- CsNaTiO3 (Cmcm): HSE06+BSE electron–hole binding energy of the lowest direct excitonic state 1.425 eV, first bright exciton energy EX 3.864 eV, BSE refractive index at 589 nm 1.977
- NaH2N (P21/m): G0W0+BSE electron–hole binding energy of the lowest direct excitonic state 0.852 eV, first bright exciton energy EX 4.387 eV, BSE refractive index at 589 nm 1.686
- CuAlSeS (Pm): HSE06+BSE electron–hole binding energy of the lowest direct excitonic state 0.553 eV, first bright exciton energy EX 3.693 eV, BSE refractive index at 589 nm 2.362
- BSCl (P21/m): evGW+BSE electron–hole binding energy of the lowest direct excitonic state 1.083 eV, first bright exciton energy EX 4.402 eV, BSE refractive index at 589 nm 1.913